Computed values

TASK on r2SCAN geometries predicts that orthorhombic Pmc2₁ MgZnO₂ with Al at 2.6×10²¹ cm⁻³ on 12.5% of Mg sites (non-SOC calculation, ordered alloy host at its undoped r2SCAN lattice constants, periodic neutral impurity array) (remark: not checked against measurements) has an ε_F − ε_c of 1.495 eV. DFT-r2SCAN predicts that BAs (F-43m) with Sn on 1.56% of the B sites (5.7×10²⁰ cm⁻³) (periodic array of neutral dopants, at the undoped r2SCAN lattice, no spin-orbit coupling) (remark: not checked against measurements) has a Fermi level relative to the conduction band minimum of the undoped host at the same electron concentration with a jellium background of 0.199 eV. HSE06 on r2SCAN geometries predicts that In₂O₃ (cubic, Ia-3) with 4.17% Br occupancy of the O sublattice (1.9×10²¹ cm⁻³) (neutral dopants in a periodic supercell, undoped r2SCAN lattice parameters, without SOC) (remark: not checked against measurements) has an ε_F − ε_c of 1.760 eV. DFT-r2SCAN predicts that B-doped InGaZnO₄ (R3m, 6.25% of Zn sites, 7.7×10²⁰ cm⁻³) (layered Ga/Zn ordering, periodically repeated neutral impurities of C_s symmetry, r2SCAN lattice of the pure host crystal, spin-orbit coupling not included) (remark: not checked against measurements; another form is close in energy, and other methods may prefer it) has a height of the Fermi level above the conduction band bottom for rigid-band doping of the pure crystal to the same free-electron density of 1.000 eV and a DOS at the Fermi level in the rigid-band approximation (undoped host, same electron density) of 1.5e+21 per eV per cm³. TASK on r2SCAN geometries predicts that crystalline InGaZnO₄ (R3m) at a substitutional Te doping level of 1.4×10²¹/cm³ (In-site fraction 11.1%) (layered Ga/Zn ordering, periodically repeated neutral impurities of C_s symmetry, r2SCAN lattice of the pure host crystal, spin-orbit coupling not included) (remark: not checked against measurements; another form is close in energy, and other methods may prefer it) has a Fermi level relative to the conduction band minimum of the undoped host at the same electron concentration with a jellium background of 1.262 eV. LAK on r2SCAN geometries gives Zn-site-doped ZnO (P63mc, [P]/([P]+[Zn]) = 6.25%, N_P = 2.6×10²¹ cm⁻³) (neutral dopant superlattice, lattice fixed at the undoped r2SCAN value, C_s site, without SOC) (remark: not checked against measurements; the Fermi level is uncertain) an ε_F − ε_c of 1.256 eV. LAK on r2SCAN geometries predicts that InN (P63mc) with Sn on 1.39% of the In sites (4.5×10²⁰ cm⁻³) (periodic array of neutral dopants, at the undoped r2SCAN lattice, no spin-orbit coupling) (remark: not checked against measurements) has a Fermi level relative to the conduction band minimum of the undoped host at the same electron concentration with a jellium background of 1.181 eV. DFT-r2SCAN predicts that In2O3 (Ia-3) with Sb on 1.56% of the In sites (4.8×10²⁰ cm⁻³) (periodic array of neutral dopants, site beside 6 O, at the undoped r2SCAN lattice, no spin-orbit coupling) (remark: not checked against measurements) has a Fermi level relative to the conduction band minimum of the undoped host at the same electron concentration with a jellium background of 1.212 eV. DFT-r2SCAN gives Zn-site-doped ZnO (P63mc, [Hf]/([Hf]+[Zn]) = 6.25%, N_Hf = 2.6×10²¹ cm⁻³) (ordered neutral dopants, r2SCAN lattice parameters of the pristine host, site symmetry 3m, spin-orbit coupling neglected) (remark: not checked against measurements; another form is close in energy, and other methods may prefer it) a height of the Fermi level above the conduction band bottom for rigid-band doping of the pure crystal to the same free-electron density of 2.400 eV and a DOS at the Fermi level in the rigid-band approximation (undoped host, same electron density) of 5.1e+21 per eV per cm³. HSE06 on r2SCAN geometries gives Zn2SnO4 (P4122) with Hf on 6.25% of the Zn sites (1.5×10²¹ cm⁻³) (periodic array of neutral dopants, site beside 6 O, at the undoped r2SCAN lattice, site symmetry 2, no spin-orbit coupling) (remark: not checked against measurements; another form is close in energy, and other methods may prefer it) a Fermi level relative to the conduction band minimum of the undoped host at the same electron concentration with a jellium background of 2.069 eV. LAK on r2SCAN geometries gives cubic SrTiO3 (Pm-3m) with Nb on 3.7% of the Ti sites (6.2×10²⁰ cm⁻³) (periodic array of neutral dopants, at the undoped r2SCAN lattice, no spin-orbit coupling) (remark: not checked against measurements; forms that distort the whole host were lower) an ε_F − ε_c of 0.111 eV. HSE06 on r2SCAN geometries predicts that Zn₂SnO₄ (P₄₁₂₂), with 3.12% of O replaced by F (1.5 × 10^21 cm^-3) (neutral periodic dopants (3 Zn, 1 Sn neighbours), undoped r2SCAN lattice, 1 site symmetry, no spin-orbit) (remark: not checked against measurements; another form is close in energy, and other methods may prefer it) has an ε_F − ε_c of 1.413 eV. DFT-r2SCAN gives InGaZnO4 (R3m) with Ta on 4% of the Ga sites (4.9×10²⁰ cm⁻³) (crystal with Ga and Zn in separate layers, periodic array of neutral dopants, at the undoped r2SCAN lattice, no spin-orbit coupling) (remark: not checked against measurements) a height of the Fermi level above the conduction band bottom for rigid-band doping of the pure crystal to the same free-electron density of 1.135 eV and a DOS at the Fermi level in the rigid-band approximation (undoped host, same electron density) of 1.7e+21 per eV per cm³. DFT-r2SCAN predicts that 2H-CdS (P6₃mc) with Br substituting for 2.78% of the S, 5.5×10²⁰ cm⁻³ (periodically repeated neutral impurity, at the pure host's r2SCAN+rVV10 lattice constants, SOC not included) (remark: not checked against measurements) has a height of the Fermi level above the conduction band bottom for rigid-band doping of the pure crystal to the same free-electron density of 0.946 eV and a DOS at the Fermi level in the rigid-band approximation (undoped host, same electron density) of 1.3e+21 per eV per cm³. LAK on r2SCAN geometries predicts that 2H-CdSe (P6₃mc) with I substituting for 2.78% of the Se, 4.9×10²⁰ cm⁻³ (periodically repeated neutral impurity, at the pure host's r2SCAN+rVV10 lattice constants, SOC not included) (remark: not checked against measurements) has a Fermi level relative to the conduction band minimum of the undoped host at the same electron concentration with a jellium background of 1.017 eV.